Task: estimate the r²SCAN result for Ra₅Ta₄O₁₅ in P3̄m1.
Answer: shear modulus G 60 GPa and Young's modulus 154 GPa

Q: What does r²SCAN give for Be₂Si₂AsP₃ in C2?
A: The net magnetic moment μ is 0.0 μB per atom.